r2SCAN-D4//ωB97X-D3(BJ) run on the gas-phase dissociative ionization e⁻ + GaH2Br → GaH2 + Br⁺ + 2 e⁻ (remark: not checked against measurements) finished: thermochemical threshold energy at 0 K = 15.79 eV
ωB97M-V/SMD//B3LYP-D4 run on the aqueous cleavage of the Si-N bond of Si(NH2)(OH)2-N(SiH3)2 (a cluster model of silicon nitride) by HF2⁻, 3 further explicit waters, etchant at 1 mol/L, associative path (remark: this method missed its lab check) finished: Gibbs energy of the reactant complex relative to the separated reactants (25 °C) = 9.1 kJ/mol, Gibbs energy of the first transition state relative to the separated reactants (Si-F forms, 25 °C) = 37.9 kJ/mol, Gibbs energy of the first intermediate relative to the separated reactants (adduct, 25 °C) = -11.1 kJ/mol, Gibbs energy of the second transition state relative to the separated reactants (Si-F forms, 25 °C) = 14.0 kJ/mol, Gibbs energy of the second intermediate relative to the separated reactants (adduct, 25 °C) = -25.8 kJ/mol, Gibbs energy of the third intermediate relative to the separated reactants (adduct, 25 °C) = 33.4 kJ/mol
optB88-vdW//rev-vdW-DF2 run on *CH2C(O)N → *CH2CN + *O over Cu(111) (remark: not checked against measurements) finished: reaction energy (each species adsorbed separately) = 0.04 eV
harmonic transition-state theory on optB88-vdW//rev-vdW-DF2 run on reaction SiN* → N* + Si* on Ru/Si-terminated CsCl-type RuSi(110) (remark: the same calculation in rev-vdW-DF2 missed its lab check on barriers; the saddle has no imaginary mode on a rigid slab) finished: log10 of the forward rate constant in s⁻¹ (200 °C) = 0.2, log10 of the forward rate constant in s⁻¹ (300 °C) = 2.4, log10 of the forward rate constant in s⁻¹ (400 °C) = 3.9, log10 of the backward rate constant in s⁻¹ (300 °C, per site at unit coverages) = 8.7
ωB97M-V//ωB97X-D3(BJ) run on gaseous AsH2(tBu), name: (tert-butyl)arsine finished: change in the cation's energy on relaxing from the neutral's geometry = -0.54 eV
harmonic transition-state theory on rev-vdW-DF2 run on elementary step Al(CH3)3F* + TiF3* → Al(CH3)2F* + Ti(CH3)F3* on the Al-terminated (110) surface of γ-TiAl (remark: this method missed its lab check on barriers) finished: log10 of the backward rate constant in s⁻¹ (300 °C, per site at unit coverages) = 0.6
RPBE//rev-vdW-DF2 run on conversion of adsorbed Nb(CH3)3Cl2 and adsorbed SiCl3 into adsorbed Nb(CH3)3Cl and adsorbed SiCl4 on Si-terminated NbSi2(10-12) (remark: this method puts whole depositions too far uphill) finished: reaction energy (each species adsorbed separately) = -0.36 eV
PBEsol ΔSCF on r2SCAN+rVV10 geometries run on H/Si0.5Ge0.5(100)-(2×1) with two H per dimer, one on each atom, surface Ge atom (bonded to H and 2 Ge, and to Si of the adsorbate; 0.1 Å above the adsorbate-free surface's top heavy atom) beside reacted SiF2 (inserted into a surface Ge-Si bond), coverage 0.82 × 10¹⁴ cm⁻² (remark: its lab check passed, but had no case like this; one random arrangement of the alloy; a 3p hole stands in for the 3d one; other products may be lower) finished: core-level Ge 3d5/2 binding energy (from the vacuum level of the adsorbate-free surface, calibrated to one measured line) = 33.91 eV, core-level Ge 3d5/2 binding-energy shift (relative to the substrate's own line) = 0.22 eV
HSE06 run on zinc-blende gallium phosphide, V_Ga–V_P complex, charge -1, spin 1/2, about Cs symmetry, nucleus: Ga with 3 P at 2.31 to 2.32 Å, 4.21 Å from the atom with the most spin (remark: this charge is never the stable one) finished: net spin on the atom (in its Voronoi cell) = 0.153 electrons, net s spin on the atom (in its PAW sphere) = 0.005 electrons, net p spin on the atom (in its PAW sphere) = 0.062 electrons, net d spin on the atom (in its PAW sphere) = 0.002 electrons
RPBE + transition-state theory with r2SCAN vibrations run on the Si vacancy on Si-terminated C54 TiSi2(111), ideal cut, with a the shortest axis and c the longest (remark: the same calculation in r2SCAN missed its lab check on pure metals' adatoms; another, rearranged cut of this plane is lower; the path runs obliquely to this direction) finished: log10 of the defect's own diffusion coefficient in cm²/s at 300 °C (across [-110]) = -11.9, log10 of the surface mass-transport diffusivity δD in cm³/s at 100 °C (across [-110], stoichiometric crystal) = -32.7, log10 of the surface mass-transport diffusivity δD in cm³/s at 300 °C (across [-110], stoichiometric crystal) = -24.8, log10 of the surface mass-transport diffusivity δD in cm³/s at 400 °C (across [-110], stoichiometric crystal) = -22.6
r2SCAN with semicore states run on amorphous InGaZnO4 quenched at 270 K/ps, 24 Zn atoms, pristine, quenched model 8 (remark: such values missed their lab check; a learned potential made the glass) finished: mean size of the quadrupole coupling C_Q of ⁶⁷Zn (over all) = 27.4 MHz, mean size of the quadrupole coupling C_Q of ⁶⁷Zn (over the 19 bonded to 4 O) = 27.5 MHz, mean size of the quadrupole coupling C_Q of ⁶⁷Zn (over the 4 bonded to 5 O) = 21.6 MHz
HSE06 run on monoclinic hafnium oxide, S_O, O site type: 3 × Hf at mean 2.08 Å, spin polarization 1 μB at q = +3 and 0 μB at q = +2 (remark: it has rearranged away from the named sites; one charge is never the lowest (negative U)) finished: mass-weighted displacement ΔQ between the charge states (+3/+2) = 4.88 amu^½ Å, largest displacement of an atom between the charge states (+3/+2) = 0.44 Å
PBEsol run on tetragonal Mo2N (dimolybdenum nitride) in I4_1/amd, no. 141, random substitution of nitrogen by hydrogen, N-site fraction 9%, overall site fraction 3.1/100 (remark: the perfect host distorts too; even the perfect host changes shape in PBEsol, so it may not keep this structure) finished: root-mean-square displacement of the atoms from their lattice sites = 0.07 Å, largest principal strain against the perfect crystal at equal volume (in any cell, uncertain by up to 2 points) = 1.7 %
RPBE//rev-vdW-DF2 run on CHOH adsorbed on CO-precovered Ru(0001) with 5.9 CO per nm², 1.02 nm² of surface per periodic cell (remark: the same calculation in rev-vdW-DF2 missed its lab check on clean surfaces; an adsorbed state may be short-lived) finished: formation energy (against CH4(g), H2O(g) and H2(g)) = 2.21 eV
BEEF-vdW on rescaled rev-vdW-DF2 geometries run on subsurface interstitial B under the Al(111) surface, 2.0 B atoms/nm², most stable site up to 2.15 Å deep (remark: the same calculation in rev-vdW-DF2 missed its lab check on pure metals; reference state: a whole plane shifted sideways, so it may depend on the slab's size) finished: energy relative to B on the surface = -0.24 eV
rev-vdW-DF2 run on CH3NH adsorbed on Ti5Si3(0001) exposing both Si and Ti atoms (remark: the program warned about an electronic state) finished: net Bader charge on the adsorbate = -0.67 e, work function change on adsorption (one adsorbate per 1.44 nm²) = -0.42 eV, highest harmonic wavenumber of the adsorbate = 3072 cm-1
HSE06 (relaxed in HSE06) run on an interstitial N2 molecule in amorphous In-Ga-Zn oxide (In:Ga:Zn = 2:1:3), at a site beside a void where it rests at charge 0 as an N2 molecule, with N bonded to Zn at 2.48 Å, and N bonded to Zn at 2.41 Å, Fermi level at the conduction band minimum, against N2 gas (remark: a learned potential made the glass; not checked against measurements; without dispersion; one site in one model) finished: formation energy (charge 0) = 1.46 eV
scalar-relativistic CCSD(T) run on homonuclear pair of neutral boron atoms in isolation, lowest state found, E(AB) − E(A) − E(B) (remark: not checked against measurements) finished: interaction energy (0.6 Å apart) = 52.93 eV, interaction energy (0.7 Å apart) = 34.85 eV, interaction energy (0.8 Å apart) = 22.65 eV, interaction energy (0.9 Å apart) = 14.04 eV, interaction energy (1 Å apart) = 8.279 eV, interaction energy (1.1 Å apart) = 3.313 eV
rev-vdW-DF2 run on CH2CH* → CH2* + CH* over the Si-terminated (011) facet of RhSi (MnP-type structure, b < a < c) finished: C-C distance in the transition state (breaking bond) = 2.06 Å, magnitude of the transition state's imaginary frequency (rigid slab) = 397 cm-1, net Bader charge on the adsorbate in the transition state = -1.51 e, zero-point correction to the forward barrier = -0.07 eV
PBEsol ΔSCF on r2SCAN geometries run on cubic BN (boron nitride) in F-43m, no. 216, H_i, charge -1, atom: B with 1 H at 1.18 Å and 4 N at 1.57 to 1.98 Å, 1.2 Å from the defect (remark: such values missed their lab check, which had only other elements) finished: core-level B 1s binding-energy shift (relative to the perfect crystal) = -1.75 eV
ωB97M-V/C-PCM//B3LYP-D4 run on Si etch reaction in which HF(aq) and H3O⁺(aq) cleave the Si-Si bond of the model cluster Si(SiH3)(OH)2-SiH3, microsolvated by 3 additional H2O, c(preassociated etchant) = 1 mol/L, associative path (remark: this method missed its lab check) finished: Gibbs energy of the reactant complex relative to the separated reactants (25 °C) = 25.1 kJ/mol, Gibbs energy of the first transition state relative to the separated reactants (Si-F forms and H transfer, 25 °C) = 91.1 kJ/mol, Gibbs energy of the intermediate relative to the separated reactants (adduct, 25 °C) = 80.3 kJ/mol, Gibbs energy of the second transition state relative to the separated reactants (Si-Si breaks and 2 H transfers, 25 °C) = 113.0 kJ/mol, Gibbs energy of the product complex relative to the separated reactants (25 °C) = -109.8 kJ/mol
PBE0-D3(BJ)//ωB97X-D3(BJ) run on gas-phase dissociative electron attachment e⁻ + Rh(acac)(chd) → Rh(chd) + acac⁻, acac: acetylacetonato, chd: 1,3-cyclohexadiene (remark: not checked against measurements) finished: thermochemical threshold energy at 0 K = 1.77 eV
PBE0-D3(BJ)//ωB97X-D3(BJ) run on addition reaction Rh(acac)(g) + CH4(g) → RhH(acac)(CH3)(g), acac: acetylacetonate (remark: the same calculation in ωB97M-V missed its lab check on transition metals' reaction enthalpies; a ground state's spin is unsure) finished: reaction enthalpy at 298 K = -34.4 kJ/mol
r2SCAN+rVV10 run on amorphous SiO2 with a surface OH concentration of 4.1 × 10¹⁴ cm⁻², etch step (*O)3SiF + HBr(g) → (*O)2SiBrF + *OH (HBr breaking the Si-O back bond), 1.45 nm² slab cell, reaction at the Si with starting bonds of 1.56 Å to F and 1.61, 1.62 and 1.63 Å to O, of which the 1.63 Å one is cleaved (remark: one patch of a glass that a learned potential made; one site of one small amorphous model; the surface is metastable, as it has a lower form; so low a frequency is only rough) finished: lower bound on the transition state's imaginary frequency = 65 cm-1